[TASK] interstitial carbon near the interface between amorphous Al2O3 and the underlying amorphous InGaZn4O7, 1.8 Å into the amorphous InGaZn4O7 from interface 1, bonded to 3 O at charge +4, bonded to 1 O + 2 Zn at charge 0 (remark: one site in one model; one charge is only metastable; the glass itself may hold the carrier; not converged with the cell's size; its depth differs with its charge; the same calculation in HSE06 missed its lab check): transition level above valence band of amorphous InGaZn4O7 (+4/+3) = 2.47 eV, transition level above valence band of amorphous InGaZn4O7 (+2/+1) = 2.94 eV, transition level above valence band of amorphous InGaZn4O7 (+2/0) = 2.59 eV